Simulation summary

At the dielectric-dependent range-separated hybrid r²SCAN level, N on O's site in free-standing monolayer BiOCl (remark: such values missed their lab check) shows a transition level above valence band (+2/-1) of 1.58 eV, a transition level below conduction band (+2/-1) of 3.36 eV and a transition level relative to the vacuum level (+2/-1) of -7.23 eV.
At the r²SCAN+rVV10//rev-vdW-DF2 level, the elementary step *SiBr → *Br + *Si on the Si-terminated tetragonal WSi2(112) surface (remark: the same calculation in rev-vdW-DF2 missed its lab check) shows an activation barrier from the adsorbed reactant of 0.23 eV.
At the HSE06 on r²SCAN geometries level, an O atom (bonded to 3 In and 1 Zn; 3.56 Å from the defect) at interstitial H (charge +1; as a hydroxyl; nearest metals Zn at 2.5 Å, Zn at 2.6 Å, Zn at 2.6 Å, Zn at 2.7 Å and Zn at 2.7 Å) in amorphous In-Zn oxide (In:Zn = 1:1) (remark: such values missed their lab check; a learned potential made the glass; the structure isn't a minimum in HSE06; includes a lasting rearrangement of the glass) shows a quadrupole coupling C_Q of ¹⁷O of 3.58 MHz.
At the LC-ωPBE-D3(BJ)/SMD//B3LYP-D4 level, the aqueous reaction of HF with Si(NH2)2F–NHSiH3 (a molecular model of silicon nitride) to cleave the Si–N linkage (2 further explicit waters, etchant at 1 mol/L, associative path) (remark: this method missed its lab check; the change with temperature is unreliable; probably overstates the barrier, as another protonated group would leave first; ωB97M-V's Si-N barriers are far below those from measured etch rates) shows a log10 of the Eyring rate per bond in s⁻¹ (80 °C, 1 mol/L of etchant) of 4.2.
At the harmonic transition-state theory on r²SCAN+rVV10//rev-vdW-DF2 level, loss of one Cl atom from adsorbed AlBrCl2 to the surface, forming AlBrCl* and Cl*, on Al-terminated Al3Ta(110) (remark: the same calculation in rev-vdW-DF2 missed its lab check on barriers) shows a log10 of the forward rate constant in s⁻¹ (200 °C) of 6.8, a log10 of the forward rate constant in s⁻¹ (300 °C) of 7.9, a log10 of the forward rate constant in s⁻¹ (400 °C) of 8.7, a log10 of the backward rate constant in s⁻¹ (300 °C, per site at unit coverages) of 11.9 and a log10 of the reaction probability per collision from the gas (300 °C) of 0.0.
According to r²SCAN, a Zn atom (bonded to 5 O; to 4 O without the defect; 2.82 Å from the defect) at interstitial H (charge +1; as a hydroxyl; nearest metals Zn at 2.6 Å, In at 2.8 Å, Zn at 2.8 Å, In at 2.9 Å and Ga at 3.0 Å) in amorphous In-Ga-Zn oxide (In:Ga:Zn = 5:1:3) (remark: not checked against measurements; a learned potential made the glass; includes a lasting rearrangement of the glass; without the cell's charged background, about 0.2 eV higher per unit of positive charge; with the core hole its sign may differ) has an initial-state Zn 1s binding-energy shift (relative to its element's mean in the defect-free film) of 0.23 eV and an initial-state Zn 1s binding-energy shift (relative to the same atom without the defect) of 0.12 eV.
At the r²SCAN ΔSCF on r²SCAN+rVV10 geometries level, an O atom (in H3HfO3; bonded to H and Hf; accepting an H bond from O; one of 3 alike) of the adsorbed product of the step O-HfCl(OH)2* + H2O → O-Hf(OH)3* + HCl (earlier: HfCl4 binds at O-H and loses Cl as HCl, then H2O replaces the grafted group's Cl with OH, releasing HCl (twice)) on α-cristobalite SiO2(101) with 4.9 single silanols per nm² (coverage 0.61 per nm²) (remark: not checked against measurements; the product may have lower forms) shows a core-level O 1s binding-energy shift (relative to O bonded to 2 H in gaseous H2O) of -2.17 eV, an initial-state part of the O 1s shift (relative to O bonded to 2 H in gaseous H2O) of 0.32 eV and a final-state (screening) part of the O 1s shift (relative to O bonded to 2 H in gaseous H2O) of -2.49 eV.
At the PBEsol ΔSCF on r²SCAN+rVV10 geometries level, a surface Hf atom (bonded to 6 O, and to Cl of the adsorbate; 3.2 Å below the adsorbate-free surface's top heavy atom) beside intact adsorbed TiCl4 on amorphous HfO2 with 6.7 OH per nm² (coverage 0.84 per nm²) (remark: its lab check passed, but had no case like this; one small patch, and a learned potential made the glass; a bond of the surface opens; less sure for a transition metal in a compound) shows a core-level Hf 4f7/2 binding-energy shift (relative to the substrate's own line) of 0.68 eV.
According to ωB97M(2)//PBE0-D3(BJ), the gas-phase reaction YCp2(NH2) → YCp2 + NH2 (remark: not checked against measurements) has a bond dissociation enthalpy at 298 K of 417.9 kJ/mol.
According to HISS, a peroxide defect (q = +2) formed by hole self-trapping in amorphous In-Ga oxide with In:Ga = 1:5 (on atoms within a few Å of an O site at the top of the valence band, originally bonded to Ga at 1.86 Å, In at 2.03 Å, In at 2.13 Å) (remark: a learned potential made the glass; not checked against measurements, and a related check on crystals missed; one site in one model) has a transition level below conduction band (+2/0) of 2.44 eV and a transition level above valence band (+2/0) of 1.60 eV.
According to ωB97M-V//ωB97X-D3(BJ), gas-phase IrO2(OH)2 fragmentation yielding IrO2(OH) and OH (remark: not checked against measurements) has a bond dissociation energy at 0 K of 1.60 eV.
At the r²SCAN level, interstitial potassium in alpha-GaN shows a Bader charge of the K atom (defect charge +1) of 0.64 e.
According to r²SCAN+rVV10, a shorted capacitor of tetragonal (P4mm) BaTiO3 (001) between Pt(001) electrodes (16 cation planes thick, ending in TiO2 below and BaO above, fcc Pt strained to fit the film, abrupt single-domain model, polarized toward the top interface, planes counted from the interface that the polarization points away from) (remark: not checked against measurements) has a mean cation Bader charge in cation plane 7 of 2.28 e, a mean cation Bader charge in cation plane 8 of 1.56 e, a mean cation Bader charge in cation plane 9 of 2.28 e, a mean cation Bader charge in cation plane 10 of 1.56 e, a mean cation Bader charge in cation plane 11 of 2.28 e and a mean cation Bader charge in cation plane 12 of 1.57 e.
At the r²SCAN+rVV10 level, the reaction CoCp2 → C10H9Co* + H* (by C-H scission; CoCp2 = bis(cyclopentadienyl)cobalt) at a full inhibitor layer of aniline (bound by aniline → C6H6N* + ½ H2; 2.0 per nm²) on clean (0001) facet of Co (1.47 nm² cell) (remark: not checked against measurements; an unconfirmed saddle; the inhibitors move aside, over an unknown barrier) shows a transition-state energy (relative to the separated reactants) of 0.27 eV, an activation barrier (from the adsorbed state) of 1.00 eV and a shift of the transition-state energy by the inhibitor (inhibited less uninhibited surface, each at its best site) of 1.27 eV.
According to harmonic transition-state theory on optB88-vdW//rev-vdW-DF2, the reaction Cu(hfac)(cod)* + H* → Cu(cod)* + Hhfac* on Cu(111) (Hhfac: hexafluoroacetylacetone (enol), cod: 1,5-cyclooctadiene, hfac: hexafluoroacetylacetonate) (remark: the same calculation in rev-vdW-DF2 missed its lab check on barriers; a lower minimum than the products' lies just after the saddle; DFT didn't follow the whole path) has a log10 of the backward rate constant in s⁻¹ (300 °C, per site at unit coverages) of 10.0.
At the LDA level, monoclinic (P21/c) Hf0.5Zr0.5O2 with Al on 6.25% and Y on 6.25% of cation sites and compensating vacancies on 3.12% of O sites (stress-free, one quasi-random Hf14Zr14Al2Y2O62 cell) (remark: not checked against measurements) shows a mean optical permittivity of 4.92.